Within r2SCAN+rVV10//rev-vdW-DF2, the sublimation Al2(C9H14N2)2(Me)2(s) → Al2(C9H14N2)2(Me)2(g) (C9H14N2 has SMILES CC(C)(C)[N-]Cc1ccc[n-]1) (crystal of discrete molecules packed in C2/c, 4 f.u. in the primitive cell) (remark: the same calculation in rev-vdW-DF2 missed its lab check on differences between like compounds) is found to have a sublimation energy excluding zero-point and thermal contributions of 163.6 kJ/mol and a ΔH_subl at 298 K (est., static energy less 2RT) of 158.6 kJ/mol. A pair made of W at the In position and the Ga vacancy in GaInO4Zn (space group P2/m, No. 10) (Ga and Zn ordered in rows, charge -1, spin 1/2, on the In site with 6 O at a mean 2.19 Å, about C1 symmetry, nucleus: Zn with 4 O at 1.96 to 2.01 Å, 3.62 Å from the atom with the most spin) was studied in HSE06 (remark: sensitive to the k-mesh; the isotropic part lacks core polarization), where its isotropic hyperfine coupling constant of ⁶⁷Zn equals 5.13 MHz and its Zn-67 anisotropic HFCC A_dip (A∥ = A_iso + 2A_dip) equals 0.28 MHz. The etch step *RuCl + *Cl → RuCl2(g) (the Ru is an adatom, and takes Cl from the terrace) on Cl-covered RuAl(110) (6.0 Cl/nm² on the terrace) (1.00 nm² supercell) was studied in transition-state theory on rev-vdW-DF2//r2SCAN+rVV10 (remark: not checked against measurements; its electronic state is in doubt; r2SCAN+rVV10's magnetism here may be an artefact; the products lie above the transition state), where its base-10 logarithm of the rate constant over the barrier, in s⁻¹, at 25 °C equals 0.7, its base-10 logarithm of the rate constant over the barrier, in s⁻¹, at 250 °C equals 5.8 and its base-10 logarithm of the rate constant over the barrier, in s⁻¹, at 600 °C equals 8.6. Mg-doped Ru(10-11) (one substitutional Mg in the topmost layer) was studied in BEEF-vdW on rescaled rev-vdW-DF2 geometries (remark: the same calculation in rev-vdW-DF2 missed its lab check on pure metals), where its E_sub (Mg replacing Ru, solid Mg and Ru as references) equals -1.01 eV and its segregation energy E_seg with respect to the same type of site at a depth of 4.4 Å (negative if this site is favoured) equals -1.55 eV. Within r2SCAN+rVV10, a gain peak (mostly the bend of CH bonded to two C and Hf) in the infrared difference spectrum (after less before, reacting groups only, field normal to the surface, 20 cm-1 line width) of the step HfCp(NMe2)3 → Hf(C5H5)(NMe2)2* + NMe2* on bare buckled-dimer Si(100)-p(2×2) surface (1.2 nm² surface cell) (remark: not checked against measurements; the product may have lower forms) is found to have an integrated absorption intensity A gained per cell, as for one IR line of equal height of 5.7 km/mol. The band of the bend of GeH bonded to three Ge (2 modes per cell) at the reacting site before the step S-H* + MoO2Cl2 → S-MoO2Cl* + HCl on (SH + H)/Ge(100)-(2×1) with one pair on every dimer and all pairs oriented alike along the row (1.3 nm² surface cell) was studied in rev-vdW-DF2 (remark: not checked against measurements), where its absolute IR intensity A per cell (E-field perpendicular to the surface) equals 0.1 km/mol. Within r2SCAN+rVV10, a free-standing (100) film of 8 cation layers cut from tetragonal (P42/nmc) ZrO2 (indexed on a 3.6 × 3.6 × 5.2 Å cell, 2×1 cell, bare) (remark: the same calculation in HSE06 missed its lab check; it may have no barrier to the lower form; only metastable; the k-mesh can miss a band edge) is found to have an ionisation energy from the bulk band edge (face with the higher vacuum level) of 8.35 eV and an ionization energy from the bulk VBM at the surface with the lower vacuum level of 7.01 eV. Rh(CH2CHCHCH2) adsorbed on the Rh (100) facet was studied in RPBE//rev-vdW-DF2 (remark: the same calculation in rev-vdW-DF2 missed its lab check), where its ΔEf (vs. Rh(s), CH4(g), H2(g)) equals 4.38 eV. Cu substituting for Si at the coincidence interface of Pnma NiSi(010) with Ta-terminated WC-type TaN(0001) (one solute atom per 1.42 nm², matched at 5:19 surface cells, rotated by 7.4°, TaN strained by 3.5% and -3%) was studied in RPBE (remark: not checked against measurements; an idealized interface, with no sites tried inside the TaN), where its min E_seg vs. substitutional solute in bulk NiSi (E_seg < 0: segregation favored) equals -0.83 eV. Within HSE06 on r2SCAN geometries, an O atom (bonded to 1 In and 2 Ga; 3.84 Å from the defect) at an O vacancy (charge +2; the missing O was bonded to 2 In and 1 Ga; nearest metals Ga at 2.6 Å, In at 2.6 Å, In at 2.8 Å, In at 3.2 Å and In at 3.4 Å) in amorphous ternary oxide containing indium and gallium in a mole ratio of 2 to 1 (remark: such values missed their lab check; a learned potential made the glass; includes a lasting rearrangement of the glass) is found to have a C_Q (e²qQ/h) of ¹⁷O of -3.09 MHz. Within harmonic transition-state theory on RPBE//rev-vdW-DF2, *NHN → *N2 + *H over Ir(100) is found to have a log10 of the forward rate constant in s⁻¹ at 200 °C of 4.4, a log10 of the forward rate constant in s⁻¹ at 300 °C of 6.0, a log10 of the forward rate constant in s⁻¹ at 400 °C of 7.2 and a base-10 logarithm of the per-site reverse rate constant in s⁻¹ at 300 °C and unit coverages of -3.9. A C atom (bonded to O and 2 C) of intact adsorbed hexafluoroacetylacetone (enol) on hydroxylated monoclinic HfO2(-111), with 2.3 terminal OH, 2.3 bridging OH and 2.3 H2O per nm² (coverage 0.76 per nm²) was studied in HSE06 ΔSCF on r2SCAN+rVV10 geometries (remark: its lab check passed, but had no case like this; at best metastable, as a reacted form is lower; a bond of the surface opens), where its BE(C 1s) relative to E_vac of the surface prior to adsorption (single-line experimental calibration) equals 292.16 eV. A Zn atom (bonded to 4 O; 2.29 Å from the defect) at interstitial H (charge -1; as H on metal; nearest metals In at 1.9 Å, In at 2.0 Å, Zn at 2.3 Å, Zn at 2.8 Å and In at 3.2 Å) in a-In–Ga–Zn–O with cation ratio In:Ga:Zn = 3:1:2 was studied in LAK on r2SCAN geometries (remark: such values missed their lab check; a learned potential made the glass; usually not the lowest form at this charge), where its zinc-67 quadrupolar coupling C_Q equals 17.6 MHz. Within LAK + Landauer transport, magnesium as an impurity at the Σ = 11 (113) symmetrical tilt boundary about [1-10] in b.c.c. molybdenum (substitutional solute on the Mo site, 3.04 atoms nm⁻²) (remark: the same calculation in r2SCAN missed its lab check on pure metals' clean boundaries; may not be converged) is found to have a change in specific resistance relative to the clean grain boundary of 0.247 fΩ m², a Sharvin-corrected specific resistance of 1.16 fΩ m², a mean probability of electron backscattering at the interface of 57.6 % and a Landauer–Büttiker conductance per unit area of 0.4983 ×10¹⁵ S/m². A pair made of Y at the Hf position and an interstitial H atom in ordered Hf0.5Zr0.5O2 (space group Pc, No. 7) (polar orthorhombic phase, Hf and Zr in alternate (001) planes, charge -1, spin 1/2, about C1 symmetry, nucleus: Zr with 7 O at 2.10 to 2.30 Å and 1 H at 2.57 Å, with the most spin) was studied in r2SCAN on HSE06 geometries (remark: hardly checked against measurements for such a metal; this charge is never the stable one; the orbital term is left out, and may be large; the isotropic part lacks core polarization; in a test radical the isotropic part was over 25% off the all-electron value), where its anisotropic component (A∥ − A_iso)/2 of the ⁹¹Zr hyperfine tensor equals -15.1 MHz. Within harmonic transition-state theory on r2SCAN+rVV10//rev-vdW-DF2, the surface reaction HCN(a) → CN(a) + H(a) on the Si termination of Mo3Si(110) in the presence of 17.7 preadsorbed Si atoms per nm² (supercell area of 1.35 nm²) (remark: the same calculation in rev-vdW-DF2 missed its lab check on clean surfaces' barriers; the surface itself rearranges; the layer rearranges into a lower form than its reference; the search may have missed a lower arrangement of the layer; the saddle is mainly another motion than the bond's breaking) is found to have a base-10 logarithm of the per-site reverse rate constant in s⁻¹ at 300 °C and unit coverages of 7.3. Within r2SCAN with half a core hole, an O atom (neighbours Ga at 1.87 Å (which has 4 O), Zn at 2.03 Å (4 O), In at 2.06 Å (3 O), Zn at 2.17 Å (4 O); 3.27 Å from the defect) at an O vacancy (charge +2; the missing O was bonded to 2 In and 2 Zn; nearest metals In at 2.4 Å, In at 2.4 Å, Zn at 2.6 Å, Zn at 3.4 Å and Zn at 3.5 Å) in a-In–Ga–Zn–O with cation ratio In:Ga:Zn = 2:1:3 (broadening width 1 eV, energies corrected to reproduce the experimental peak in ZnO) (remark: not checked against measurements; a learned potential made the glass) is found to have an O K-edge XAS peak cross-section (1st of 2 peaks) of 1.17 Mb and an O K-edge XANES peak height (absolute cross section, 2nd of 2 peaks) of 0.90 Mb. Within rev-vdW-DF2, the band of the O-H stretch of OH bonded to Si (one mode per cell) at the reacting site before the step O-SiMe3* + MoO2Cl2 → O-MoO2Cl* + SiMe3Cl (earlier: SiMe3(NMe2) binds at O-H and loses NMe2 as HNMe2) on α-cristobalite SiO2(101) with 4.9 single silanols per nm² (1.6 nm² cell) (remark: not checked against measurements) is found to have an absolute IR intensity A per cell (E-field perpendicular to the surface) of 30 km/mol. H transfer to the surface (SiH3Cl* → SiH2Cl* + H*) on the Si-terminated CoSi2(111) slab with a preadsorbed Co layer of 5.4 atoms nm⁻² (supercell area of 1.12 nm²) was studied in optB88-vdW//rev-vdW-DF2 (remark: the same calculation in rev-vdW-DF2 missed its lab check on clean surfaces' barriers; it binds differently on the clean surface; DFT didn't follow the whole path; the clean surface's value is doubtful; the top lies below the separated reactants or products), where its ΔEa,app (covered − clean), with gas-phase reference states equals -2.23 eV. Within r2SCAN with a full core hole, an O atom (neighbours Ga at 1.82 Å (which has 4 O), Ga at 1.85 Å (4 O), Zn at 1.97 Å (4 O)) in a-In–Ga–Zn–O with cation ratio In:Ga:Zn = 1:2:1 (melt-quench model no. 5, without defects, 1 eV smearing, energy calibration from the experimental ZnO peak position) (remark: not checked against measurements; a learned potential made the glass) is found to have an O K-edge XAS peak cross-section (1st of 2 peaks) of 1.08 Mb and an O K-edge XANES peak height (absolute cross section, 2nd of 2 peaks) of 0.96 Mb. the reaction AlH3(N(CH3)3)* → AlH3* + N(CH3)3* on Al-terminated Al3Ti(110) precovered with 3.6 N(CH3)2 per nm² (supercell area of 1.4 nm²) was studied in harmonic transition-state theory on optB88-vdW//rev-vdW-DF2 (remark: the same calculation in rev-vdW-DF2 missed its lab check on clean surfaces' barriers; an adsorbed state may be short-lived; it may split as it lands; getting through the layer probably has a higher barrier; no saddle, as the path falls straight to the products; may be too fast, as any rise to the separated fragments isn't counted), where its log10 of the forward rate constant in s⁻¹ at 200 °C equals 10.3, its log10 of the forward rate constant in s⁻¹ at 300 °C equals 10.3 and its log10 of the forward rate constant in s⁻¹ at 400 °C equals 10.4. Within BEEF-vdW on rev-vdW-DF2 geometries, an ordered monolayer of the phosphonic acid C11H25O4P (R-PO(OH)2 → RPO3H* + ½ H2, R = 11-hydroxyundecyl) on bare Ni(111) (remark: not checked against measurements; a small difference, which magnifies errors) is found to have an energy change per molecule added on taking the packing density from 3.21 to 3.85 per nm² (negative if energy is released) of 0.5 eV and an energy change per molecule added on taking the packing density from 3.85 to 4.81 per nm² (negative if energy is released) of -3.7 eV. Within ωB97M-V/C-PCM//B3LYP-D4, the aqueous cleavage of the Si-O bond of Si(OH)3-OSi(OH)2F (a cluster model of SiO2) by water (helped by H3PO4) (3 further explicit waters, etchant at 1 mol/L, associative path) (remark: this method missed its lab check) is found to have a complexation free energy at 25 °C (reactant complex minus separated reactants) of 6.1 kJ/mol, a Gibbs free energy of the first transition state (Si-O bond formation) relative to the separated reactants at 25 °C of 53.2 kJ/mol, a G_rel of the intermediate (adduct, 25 °C, separated reactants as reference) of 53.8 kJ/mol, a ΔG‡ of TS2 (Si–O scission with 2 H transfers, 25 °C) measured from the separated reactants of 65.4 kJ/mol and a product-complex free energy at 25 °C, referenced to the free reactants of 26.5 kJ/mol. An O atom (bonded to 1 Ga and 3 Zn at 1.84 to 2.11 Å) (the lower in coupling of 2 such) in amorphous ternary oxide containing gallium and zinc in a mole ratio of 1 to 1 (defect-free quenched configuration #7) was studied in LAK on r2SCAN geometries (remark: such values missed their lab check; a learned potential made the glass), where its C_Q (e²qQ/h) of ¹⁷O equals -2.51 MHz.